Formula	measured	Method	Calculated bandgap energy [eV]
LiNbO3-type ZnSnO3	band gap = 3.4 eV	GLLB-SC	3.2